## hydrogenated amorphous silicon carbonitride (a-SiCN:H, 21 at.% H, Si$_{46}$N$_{32}$C$_{26}$H$_{28}$ cell), reaction Si-H + H2 → Si-H + H2 of one molecule with one Si-H bond, attack at Si with 1 H, 1 N and 2 C nearest neighbors, breaking a typical 1.49 Å bond to H, itself attached to 1 Si
r2SCAN+rVV10 results
remark: this method missed its lab check on reaction energies; the glass is a bond-switching model; this glass's gap and easiest reactions may be those of defects; an exchange, so it measures only a rearrangement of the glass
reaction Gibbs energy including by-product desorption to the gas phase at 25 °C and 1 bar of each gas: 0.00 eV
reaction Gibbs energy including by-product desorption to the gas phase at 400 °C and 1 bar of each gas: 0.00 eV
reaction Gibbs energy including by-product desorption to the gas phase at 900 °C and 1 bar of each gas: 0.00 eV

## a-HfO$_2$, reaction Hf-O + H2S → Hf-SH + H-O of one molecule with one Hf-O bond, attack at the Hf of one HfO5 unit, 2.01 Å bond taken as typical, leaving O shared by 3 Hf at 104° and 137° to this bond
r2SCAN+rVV10 results
remark: this method missed its lab check on reaction energies; a learned potential made the glass; other bonds change too; the search is unsure in glasses with a metal; the attacked bond doesn't fully break
Gibbs free energy of reaction at 25 °C with each gas at 1 bar: 3.09 eV
Gibbs free energy of reaction at 400 °C with each gas at 1 bar: 3.78 eV
Gibbs free energy of reaction at 900 °C with each gas at 1 bar: 4.66 eV

## amorphous ZnSnO3, reaction Zn-O + H2 → Zn-H + H-O of one molecule with one Zn-O bond, at one 2.07 Å bond picked as typical, with the attacked Zn bonded to 4 O, and the leaving O to 3 Zn and 1 Sn at angles of 80°, 109° and 125° to the bond
r2SCAN+rVV10 results
remark: this method missed its lab check on reaction energies; a learned potential made the glass; other bonds change too; the search is unsure in glasses with a metal; reducing the cations instead may be far more favourable; the energy may include a settling of the glass
Gibbs free energy of reaction at 25 °C with each gas at 1 bar: 2.07 eV
Gibbs free energy of reaction at 400 °C with each gas at 1 bar: 2.55 eV
Gibbs free energy of reaction at 900 °C with each gas at 1 bar: 3.20 eV

## a-InGaZnO$_4$, reaction Zn-O + CH3OH → Zn-OCH3 + H-O of one molecule with one Zn-O bond, a single bond of length 2.05 Å selected for low TS energy, target Zn bound to 4 O, departing O bound to 2 Ga plus 2 Zn at 99°, 113° and 126° from the bond
r2SCAN+rVV10 results
remark: this method missed its lab check on reaction energies; a learned potential made the glass; other bonds change too; the search is unsure in glasses with a metal; the molecule falls apart with no barrier
Gibbs free energy of reaction at 25 °C with each gas at 1 bar: 1.25 eV
Gibbs free energy of reaction at 400 °C with each gas at 1 bar: 2.01 eV
Gibbs free energy of reaction at 900 °C with each gas at 1 bar: 2.99 eV

## silicon-rich hydrogenated amorphous silicon nitride (SiN:H) with 13% H (modelled as Si52N56H16), reaction Si-H + HBr → Si-Br + H2 of one molecule with one Si-H bond, at one 1.49 Å bond picked as typical, with the attacked Si bonded to 2 H and 2 N, and the leaving H to 1 Si
r2SCAN+rVV10 results
remark: this method missed its lab check on reaction energies; the glass is a bond-switching model
reaction Gibbs energy including by-product desorption to the gas phase at 25 °C and 1 bar of each gas: -0.40 eV
reaction Gibbs energy including by-product desorption to the gas phase at 400 °C and 1 bar of each gas: -0.30 eV
reaction Gibbs energy including by-product desorption to the gas phase at 900 °C and 1 bar of each gas: -0.20 eV

## amorphous GeSe, reaction Ge-Ge + NH3 → Ge-NH2 + H-Ge of one molecule with one Ge-Ge bond, at one 2.5 Å bond picked for a low transition state, with the attacked Ge bonded to 4 Ge, and the leaving Ge to 3 Se and 1 Ge at angles of 92°, 93° and 148° to the bond
r2SCAN+rVV10 results
remark: this method missed its lab check on reaction energies; a learned potential made the glass; other bonds change too
Gibbs free energy of reaction at 25 °C with each gas at 1 bar: 0.94 eV
Gibbs free energy of reaction at 400 °C with each gas at 1 bar: 1.58 eV
Gibbs free energy of reaction at 900 °C with each gas at 1 bar: 2.40 eV

## a-Y$_2$O$_3$, reaction Y-O + NH3 → Y-NH2 + H-O of one molecule with one Y-O bond, reaction at one typical 2.16 Å bond, where the attacked Y has 6 O ligands and the departing O binds 4 Y at 87°, 100° and 105° to that bond
r2SCAN+rVV10 results
remark: this method missed its lab check on reaction energies; a learned potential made the glass; other bonds change too; the search is unsure in glasses with a metal; the attacked bond doesn't fully break; includes a lasting rearrangement of the glass; includes a settling of the glass itself
Gibbs free energy of reaction at 25 °C with each gas at 1 bar: 1.19 eV
Gibbs free energy of reaction at 400 °C with each gas at 1 bar: 1.83 eV
Gibbs free energy of reaction at 900 °C with each gas at 1 bar: 2.63 eV

## a-Si:H supercell of composition H$_{12}$Si$_{108}$ (hydrogen atomic fraction 10%), reaction Si-Si + HBr → Si-Br + H-Si of one molecule with one Si-Si bond, one typical bond, r = 2.35 Å, CN = 4 for the attacked Si and 4 for the leaving Si, all neighbors Si, leaving-atom angles to the bond 98°/100°/102°
r2SCAN+rVV10 results
remark: this method missed its lab check on reaction energies; a learned potential made the glass; some cells of the glass have a lower form; the molecule splits at another bond first
Gibbs free energy of reaction at 25 °C with each gas at 1 bar: 2.44 eV
Gibbs free energy of reaction at 400 °C with each gas at 1 bar: 3.03 eV
Gibbs free energy of reaction at 900 °C with each gas at 1 bar: 3.79 eV

## a-TeO$_2$, reaction Te-O + H2O → Te-OH + H-O of one molecule with one Te-O bond, one site picked for a low-lying product, d(Te–O) = 1.88 Å, ∠Te–O–Te = 129°, attacked Te bound to 3 O, leaving O to 2 Te
r2SCAN+rVV10 results
remark: this method missed its lab check on reaction energies; a learned potential made the glass; the molecule splits at another bond first; the attacked bond doesn't fully break
Gibbs free energy of reaction at 25 °C with each gas at 1 bar: -0.13 eV
Gibbs free energy of reaction at 400 °C with each gas at 1 bar: 0.50 eV
Gibbs free energy of reaction at 900 °C with each gas at 1 bar: 1.30 eV

## amorphous La2Hf2O7, reaction La-O + NH3 → La-NH2 + H-O of one molecule with one La-O bond, at one 2.57 Å bond picked as typical, with the attacked La bonded to 6 O, and the leaving O to 4 La at angles of 97°, 98° and 146° to the bond
r2SCAN+rVV10 results
remark: this method missed its lab check on reaction energies; a learned potential made the glass; other bonds change too; the search is unsure in glasses with a metal; the attacked bond doesn't fully break
Gibbs free energy of reaction at 25 °C with each gas at 1 bar: 1.34 eV
Gibbs free energy of reaction at 400 °C with each gas at 1 bar: 1.97 eV
Gibbs free energy of reaction at 900 °C with each gas at 1 bar: 2.76 eV

## a-GeSe$_2$, reaction Se-Se + H2 → Se-H + H-Se of one molecule with one Se-Se bond, at one typical 2.34 Å bond, attacked Se bonded to 1 Se and 1 Ge, leaving Se bonded to 1 Se and 1 Ge at 102° to the bond
r2SCAN+rVV10 results
remark: this method missed its lab check on reaction energies; a learned potential made the glass
Gibbs free energy of reaction at 25 °C with each gas at 1 bar: 0.54 eV
Gibbs free energy of reaction at 400 °C with each gas at 1 bar: 0.94 eV
Gibbs free energy of reaction at 900 °C with each gas at 1 bar: 1.46 eV